Calculated properties

* clean Ta(110), (dimethylamino)trimethylsilane adsorbed, lateral cell area: 1.23 nm²: r2SCAN+rVV10 shift in the slab cell's dipole moment caused by adsorption (positive end towards vacuum counted as positive) 0.96 e Å, adsorbate-induced work function shift -1.42 eV, zero-point vibrational energy correction to E_ads 0.00 eV, entropy of adsorption in the harmonic approximation at 250 °C and 1 bar -196 J/(mol K)
* native Mo oxide modelled as amorphous MoO3 at an OH density of 4.1 nm⁻², after the reaction O-H* + MoF6 → O-MoF5* + HF, H2 adsorbed, lateral cell area: 1.46 nm²: r2SCAN+rVV10 (remark: one patch of a glass that a learned potential made; the precursor's own reaction is doubtful) shift in the slab cell's dipole moment caused by adsorption (positive end towards vacuum counted as positive) 0.01 e Å, zero-point vibrational energy correction to E_ads 0.05 eV, entropy of adsorption in the harmonic approximation at 250 °C and 1 bar -67 J/(mol K)
* non-crystalline TiO2 (OH coverage 4.1 nm⁻²) carrying the O-Ru(dmpd)* fragment of O-H* + Ru(dmpd)2 → O-Ru(dmpd)* + Hdmpd, H2 adsorbed, lateral cell area: 1.46 nm²: r2SCAN+rVV10 (remark: one patch of a glass that a learned potential made; the precursor's own reaction is doubtful) shift in the slab cell's dipole moment caused by adsorption (positive end towards vacuum counted as positive) 0.14 e Å, zero-point vibrational energy correction to E_ads 0.16 eV, entropy of adsorption in the harmonic approximation at 250 °C and 1 bar -121 J/(mol K)
* wurtzite CoO(0001) with 5.7 bridging OH per nm² (a model of cobalt's native oxide), H2 adsorbed on a full inhibitor layer of 3-hexyne (bound by hexyne + H* → C6H11*; 2.8 per nm²), 1.40 nm² cell: r2SCAN+rVV10 shift in the slab cell's dipole moment caused by adsorption (positive end towards vacuum counted as positive) 0.00 e Å, zero-point vibrational energy correction to E_ads 0.02 eV, entropy of adsorption in the harmonic approximation at 250 °C and 1 bar -40 J/(mol K)
* m-HfO2(-111) with surface hydroxyls present as bridging OH (2.3 nm⁻²) and terminal OH (2.3 nm⁻²), butanethiol adsorbed, lateral cell area: 1.31 nm²: r2SCAN+rVV10 shift in the slab cell's dipole moment caused by adsorption (positive end towards vacuum counted as positive) 0.21 e Å, zero-point vibrational energy correction to E_ads 0.04 eV, entropy of adsorption in the harmonic approximation at 250 °C and 1 bar -188 J/(mol K)
* adsorbate-free Si0.5Ge0.5(100) with p(2×2) dimer buckling, Si3H8 adsorbed, lateral cell area: 1.22 nm²: r2SCAN+rVV10 (remark: one random arrangement of the alloy) shift in the slab cell's dipole moment caused by adsorption (positive end towards vacuum counted as positive) 0.33 e Å, zero-point vibrational energy correction to E_ads -0.01 eV, entropy of adsorption in the harmonic approximation at 250 °C and 1 bar -170 J/(mol K)
* clean Co(0001), dicarbonyl(cyclopentadienyl)(ethyl)ruthenium adsorbed, lateral cell area: 0.84 nm²: r2SCAN+rVV10 shift in the slab cell's dipole moment caused by adsorption (positive end towards vacuum counted as positive) 0.60 e Å, adsorbate-induced work function shift -1.29 eV, zero-point vibrational energy correction to E_ads -0.05 eV, entropy of adsorption in the harmonic approximation at 250 °C and 1 bar -221 J/(mol K)
* clean Cu(111), bis(acetylacetonato)dioxomolybdenum adsorbed, lateral cell area: 1.48 nm²: r2SCAN+rVV10 shift in the slab cell's dipole moment caused by adsorption (positive end towards vacuum counted as positive) 1.16 e Å, adsorbate-induced work function shift -1.42 eV, zero-point vibrational energy correction to E_ads -0.03 eV, entropy of adsorption in the harmonic approximation at 250 °C and 1 bar -216 J/(mol K)
* bare C54-TiSi2(001), H2 adsorbed on a full inhibitor layer of aniline (bound by aniline → C6H6N* + H*; 4.5 per nm²), 1.57 nm² cell: r2SCAN+rVV10 (remark: the slab has a lower form) shift in the slab cell's dipole moment caused by adsorption (positive end towards vacuum counted as positive) 0.01 e Å, adsorbate-induced work function shift -0.02 eV, zero-point vibrational energy correction to E_ads 0.14 eV, entropy of adsorption in the harmonic approximation at 250 °C and 1 bar -118 J/(mol K)
* hydroxyl-covered hexagonal La2O3(0001) (OH coverage 10.0 nm⁻²), MoCl5 adsorbed, lateral cell area: 1.20 nm²: r2SCAN+rVV10 (remark: includes a rearrangement of the surface; the slab has a lower form; the surface has many forms, and lower ones may exist) shift in the slab cell's dipole moment caused by adsorption (positive end towards vacuum counted as positive) -1.48 e Å, zero-point vibrational energy correction to E_ads 0.09 eV, entropy of adsorption in the harmonic approximation at 250 °C and 1 bar -210 J/(mol K)
* a-Al2O3 (7.2 OH/nm²), bis(acetylacetonato)dicarbonylruthenium adsorbed, lateral cell area: 2.22 nm²: r2SCAN+rVV10 (remark: one patch of a glass that a learned potential made; the slab has a lower form) shift in the slab cell's dipole moment caused by adsorption (positive end towards vacuum counted as positive) 0.24 e Å, zero-point vibrational energy correction to E_ads 0.08 eV, entropy of adsorption in the harmonic approximation at 250 °C and 1 bar -252 J/(mol K)
* bare W-terminated (0001) surface of WC, MoF6 adsorbed, lateral cell area: 0.88 nm²: r2SCAN+rVV10 shift in the slab cell's dipole moment caused by adsorption (positive end towards vacuum counted as positive) -0.44 e Å, adsorbate-induced work function shift 0.90 eV, zero-point vibrational energy correction to E_ads -0.03 eV, entropy of adsorption in the harmonic approximation at 250 °C and 1 bar -150 J/(mol K)
* α-cristobalite SiO2(101) with a surface Si-H density of 4.9 nm⁻², (cyclopentadienyl)tris(dimethylamido)hafnium adsorbed, lateral cell area: 1.63 nm²: r2SCAN+rVV10 shift in the slab cell's dipole moment caused by adsorption (positive end towards vacuum counted as positive) 0.06 e Å, zero-point vibrational energy correction to E_ads 0.04 eV, entropy of adsorption in the harmonic approximation at 250 °C and 1 bar -211 J/(mol K)
* H-passivated Ge(100)-2×1 with each dimer atom bonded to one H, MoOCl4 adsorbed, lateral cell area: 1.28 nm²: r2SCAN+rVV10 (remark: an electron probably moves on adsorption) shift in the slab cell's dipole moment caused by adsorption (positive end towards vacuum counted as positive) -0.97 e Å, zero-point vibrational energy correction to E_ads 0.00 eV, entropy of adsorption in the harmonic approximation at 250 °C and 1 bar -159 J/(mol K)
* hydrogen-terminated 4H-SiC(0001) surface with one H bonded to each topmost Si, (1-ethyl-1,4-cyclohexadiene)(ethylbenzene)ruthenium adsorbed, lateral cell area: 0.98 nm²: r2SCAN+rVV10 (remark: crowded by its periodic images; on the hexagonally stacked one of this polytype's two terraces) shift in the slab cell's dipole moment caused by adsorption (positive end towards vacuum counted as positive) 0.05 e Å, zero-point vibrational energy correction to E_ads 0.00 eV, entropy of adsorption in the harmonic approximation at 250 °C and 1 bar -190 J/(mol K)
* amorphous WO3 slab with 4.1 OH per nm², standing in for the native oxide on W, on which O-H* + MoOF4 → O-MoOF3* + HF has taken place, H2 adsorbed, lateral cell area: 1.46 nm²: r2SCAN+rVV10 (remark: one patch of a glass that a learned potential made; the precursor's own reaction is doubtful) shift in the slab cell's dipole moment caused by adsorption (positive end towards vacuum counted as positive) -0.05 e Å, zero-point vibrational energy correction to E_ads 0.05 eV, entropy of adsorption in the harmonic approximation at 250 °C and 1 bar -65 J/(mol K)
* TiN (100), bare, H2 adsorbed on a full inhibitor layer of N,N-dimethylaniline (bound by PhNMe2 → C8H10N* + ½ H2; 2.2 per nm²), lateral cell area: 1.78 nm²: r2SCAN+rVV10 shift in the slab cell's dipole moment caused by adsorption (positive end towards vacuum counted as positive) -0.01 e Å, adsorbate-induced work function shift 0.01 eV, zero-point vibrational energy correction to E_ads 0.05 eV, entropy of adsorption in the harmonic approximation at 250 °C and 1 bar -70 J/(mol K)
* clean Mo(110), bis(cyclopentadienyl)dimethylhafnium adsorbed, lateral cell area: 1.12 nm²: r2SCAN+rVV10 (remark: the adsorbed molecule has a nearly broken bond) shift in the slab cell's dipole moment caused by adsorption (positive end towards vacuum counted as positive) 1.05 e Å, adsorbate-induced work function shift -1.74 eV, zero-point vibrational energy correction to E_ads -0.15 eV, entropy of adsorption in the harmonic approximation at 250 °C and 1 bar -227 J/(mol K)
* clean Ru(0001), H2O adsorbed on a full inhibitor layer of CF3COOH (bound by CF3COOH → C2O2F3* + ½ H2; 6.3 per nm²), lateral cell area: 1.57 nm²: r2SCAN+rVV10 shift in the slab cell's dipole moment caused by adsorption (positive end towards vacuum counted as positive) 0.11 e Å, adsorbate-induced work function shift -0.14 eV, zero-point vibrational energy correction to E_ads 0.15 eV, entropy of adsorption in the harmonic approximation at 250 °C and 1 bar -166 J/(mol K)
* amorphous Ta2O5 with 4.7 OH per nm², carrying the product of O-H* + MoOCl4 → O-MoOCl3* + HCl, H2 adsorbed, 1.27 nm² cell: r2SCAN+rVV10 (remark: one patch of a glass that a learned potential made; the precursor's own reaction is doubtful; the slab has a lower form) shift in the slab cell's dipole moment caused by adsorption (positive end towards vacuum counted as positive) 0.01 e Å, zero-point vibrational energy correction to E_ads 0.06 eV, entropy of adsorption in the harmonic approximation at 250 °C and 1 bar -75 J/(mol K)
* β-Si3N4(0001) with 6.0 OH and 6.0 NH per nm², carrying the product of O-H* + Mo(NMe2)4 → O-Mo(NMe2)3* + HNMe2, H2 adsorbed, lateral cell area: 1.50 nm²: r2SCAN+rVV10 (remark: a bond of the adsorbed molecule is much longer than in the gas; the precursor's own reaction is doubtful; the slab has a lower form) shift in the slab cell's dipole moment caused by adsorption (positive end towards vacuum counted as positive) 0.09 e Å, zero-point vibrational energy correction to E_ads 0.19 eV, entropy of adsorption in the harmonic approximation at 250 °C and 1 bar -133 J/(mol K)
* θ-TaN(0001), with a full layer of NH in the places of the next N, aniline adsorbed, 0.89 nm² cell: r2SCAN+rVV10 (remark: a structure isn't fully relaxed) shift in the slab cell's dipole moment caused by adsorption (positive end towards vacuum counted as positive) -0.18 e Å, adsorbate-induced work function shift 0.38 eV, zero-point vibrational energy correction to E_ads 0.01 eV, entropy of adsorption in the harmonic approximation at 250 °C and 1 bar -158 J/(mol K)
* CoSi2(111) terminating in a Si-Co-Si sandwich layer, without adsorbates, MoCl5 adsorbed, lateral cell area: 1.10 nm²: r2SCAN+rVV10 (remark: a lower, reacted state exists) shift in the slab cell's dipole moment caused by adsorption (positive end towards vacuum counted as positive) -0.24 e Å, adsorbate-induced work function shift 0.35 eV, zero-point vibrational energy correction to E_ads 0.04 eV, entropy of adsorption in the harmonic approximation at 250 °C and 1 bar -200 J/(mol K)
* bare W(110), H2O adsorbed on a full inhibitor layer of pyrrole (bound by pyrrole → C4H4N* + ½ H2; 4.7 per nm²), 1.48 nm² cell: r2SCAN+rVV10 shift in the slab cell's dipole moment caused by adsorption (positive end towards vacuum counted as positive) -0.02 e Å, adsorbate-induced work function shift 0.02 eV, zero-point vibrational energy correction to E_ads 0.07 eV, entropy of adsorption in the harmonic approximation at 250 °C and 1 bar -127 J/(mol K)
* Si(110):H with one Si–H bond per top-layer atom, HfCl4 adsorbed, lateral cell area: 1.25 nm²: r2SCAN+rVV10 shift in the slab cell's dipole moment caused by adsorption (positive end towards vacuum counted as positive) -0.06 e Å, zero-point vibrational energy correction to E_ads 0.01 eV, entropy of adsorption in the harmonic approximation at 250 °C and 1 bar -157 J/(mol K)
* hydroxylated monoclinic ZrO2(-111), with 4.5 bridging OH per nm², carrying the product of O-H* + Mo(MeCp)(CO)2(NO) → O-Mo(CO)2(NO)* + MeCpH, H2 adsorbed, 1.33 nm² cell: r2SCAN+rVV10 (remark: the reference surface relaxed to a lower form) shift in the slab cell's dipole moment caused by adsorption (positive end towards vacuum counted as positive) 0.00 e Å, zero-point vibrational energy correction to E_ads 0.04 eV, entropy of adsorption in the harmonic approximation at 250 °C and 1 bar -58 J/(mol K)
* bare Pt(111), H2 adsorbed on a full inhibitor layer of trimethoxy(propyl)silane (bound by Si(nPr)(OMe)3 → SiC6H15O3* + ½ H2; 1.8 per nm²), 1.67 nm² cell: r2SCAN+rVV10 shift in the slab cell's dipole moment caused by adsorption (positive end towards vacuum counted as positive) 0.00 e Å, adsorbate-induced work function shift 0.00 eV, zero-point vibrational energy correction to E_ads 0.07 eV, entropy of adsorption in the harmonic approximation at 250 °C and 1 bar -82 J/(mol K)
* Cu2O(100) with 5.6 bridging OH per nm² (a model of copper's native oxide), carrying the product of O-H* + Mo(MeCp)(CO)2(NO) → O-Mo(CO)2(NO)* + MeCpH, H2 adsorbed, lateral cell area: 1.43 nm²: r2SCAN+rVV10 shift in the slab cell's dipole moment caused by adsorption (positive end towards vacuum counted as positive) 0.12 e Å, zero-point vibrational energy correction to E_ads 0.15 eV, entropy of adsorption in the harmonic approximation at 250 °C and 1 bar -117 J/(mol K)